Simulation summary

| crystal | symmetry | case | method | remark | result | lab value |
|---|---|---|---|---|---|---|
| hexagonal Pt2BiSb | No. 187 | neutral Sb vacancy, supercell size: 32 atoms, reference: pure elements | r²SCAN+SOC | doubtful: it includes the strain energy of another functional's geometry | formation energy 1.67 eV | - |
| trigonal CaLaPd2As2 | No. 164 | neutral Pd vacancy, supercell size: 24 atoms, reference: pure elements | PET-OMAD-S (machine-learned potential) | - | formation energy 1.05 eV | - |
| α-Na3SbS4 | - | - | TM | doubtful: it includes the strain energy of another functional's geometry | formation energy -0.88 eV/atom | - |
| gamma-InSe | - | - | r²SCAN+D3(BJ) | - | lattice constant a 4.020 Å; lattice constant c 25.42 Å | a = 4.002, c = 24.961 Å (γ, single crystal) |
| orthorhombic Ti2RuCoSi2 | No. 31 | - | HISS | - | density of states within about 0.4 eV of the Fermi level 0.405 states/eV per atom | - |
| cubic Ti6PdSn | No. 200 | neutral Sn vacancy, simulation box of 32 atoms | DFT-HSE06 | - | density of states within about 0.4 eV of the Fermi level 0.733 states/eV per atom | - |
| BaCd | - | (110) film, about 9 Å thick, with Sr for the outermost Ba | DFT-PBEsol | - | work function 2.92 eV | - |
| TaIrCo6 | P4/mmm | neutral Ta-on-Ir antisite, 32-atom cell | DFT-PBEsol | - | density of states within about 0.4 eV of the Fermi level 1.299 states/eV per atom; spin polarisation near the Fermi level 1.67 %; net spin moment of the cell 11.45 μB; largest spin moment on one atom 0.738 μB | - |
| monoclinic Sr2MgPt2Sn3(010) surface | No. 8 | 11.1 Å thick film | DFT-HSE06 | - | density of states within about 0.2 eV of the Fermi level 0.349 states/eV per atom | - |
| Y3Sb2Te | - | (10-10) surface slab, ≈11-Å-thick layer, film plane {211} in the underlying cubic frame, outermost Y exchanged for Lu | HISS | - | work function 4.31 eV | - |
| tetragonal Cs2PtH4(100) surface | No. 136 | 12.2 Å thick film | DFT-r2SCAN | - | electron affinity 1.00 eV | - |
| ZrV4Mo | F-43m | neutral Mo vacancy, 24-atom cell | DFT-PBEsol | - | density of states within about 0.4 eV of the Fermi level 1.353 states/eV per atom | - |